RbMnScF₆ (space group #46)
functional: r2SCAN
volume: 17.9 Å³/atom

Co₂(PO₄)F (space group #141)
functional: r2SCAN
volume: 11.3 Å³/atom